Simulation summary

At the rigid-ion Morse (force field) level, Mg3Zn5O8 [Pm] (+1% uniaxial strain along [001]) shows an energy difference ΔE with respect to the unstrained lattice of 0.386 meV/atom and a stress along the uniaxial loading direction (positive for tension) of 1.061 GPa.

At the DFT (PBE) level, ScBAlN3 [P3m1, No. 156] (remark: doubtful) shows an electron effective mass of 2.30 m_e.

According to HSEsol, an ultrathin sheet of SeMoO6 (same cell size and shape as WMoO6) (remark: doubtful: this k-mesh is coarse for a metal) has a work function of 9.58 eV.

At the PET-OMat-S (machine-learned potential) level, ZnSiSb2 [R3m, No. 160] shows a ΔH_f of 0.10 eV per atom.

According to DFT (PBEsol), Cs2HgTe2 [Pbam] (remark: doubtful) has a hole effective mass m_h* harmonically averaged over directions of 1.851 m_e.

According to DFT (PBE), Zn7S4Se3 [R3m, No. 160] (R3m configuration, 43% heteroatomic pairs) has a calculated density of 4.514 g/cm^3, an average distance from each atom to its closest neighbor of 2.383 Å, an a-axis length of 3.938 Å and a c lattice constant of 67.60 Å.

At the SevenNet-0 (machine-learned potential) level, Ba2ZrTiO6 [Fm-3m] (started as Fm-3m) shows a ΔH_f of -3.20 eV per atom.

At the r2SCAN meta-GGA level, AlCuC2O6 [R-3, No. 148] shows a calculated minimum direct energy gap of 1.722 eV.

According to DFT (PBEsol), WCoNi2 [F-43m] has a calculated density of 12.92 g/cm^3, an average distance from each atom to its closest neighbor of 2.468 Å, an a-axis length of 5.700 Å and a ⟨d⟩ from the W site to its 8 NNs of 2.468 Å.

According to DFT (PBEsol), Co2PtSnO4 [C2/m, No. 12] (biaxially strained by +0.8% in the (001) plane) (remark: doubtful) has an energy difference ΔE with respect to the unstrained lattice of 1.369 meV/atom.

At the SevenNet-0 (machine-learned potential) level, IrPdSi2 [Pmn21] (remark: doubtful: it relaxed to a cell whose proportions differ from the given one's by over 8%) shows a Hill shear modulus of 31.05 GPa, a polycrystalline Young's modulus (Hill) of 86.87 GPa, a polycrystalline Poisson's ratio ν (Hill average) of 0.399, a speed of sound (longitudinal, polycrystalline) of 4.296 km s⁻¹, an aggregate shear-wave velocity V_S of 1.762 km s⁻¹ and a Debye temperature from elastic constants of 242.2 K.

According to r2SCAN meta-GGA, NiPtFe2 [P2/m, No. 10] (remark: doubtful: it includes the strain energy of another functional's geometry) has a ΔH_f of -0.12 eV per atom.

At the DFT (PBEsol) level, dhcp Al [P63/mmc, No. 194] shows a min. optical phonon freq. at Γ (imag. as negative) of 86.60 cm-1.

At the DFT-LDA level, Zr2Mo3N5 [R-3m, No. 166] shows a V/N of 10.4 Å3/atom.

At the SevenNet-l3i5 (machine-learned potential) level, GaCu2N2I [I-4m2, No. 119] shows a ΔH_f of 0.33 eV per atom.

At the DFT (PBEsol) level, SrNbO3 [P4/mbm] shows a calculated density of 5.889 g/cm^3, an average distance from each atom to its closest neighbor of 2.145 Å, an a-axis length of 5.652 Å, a c lattice constant of 4.034 Å and a ⟨d⟩ from the Nb site to its 6 NNs of 2.016 Å.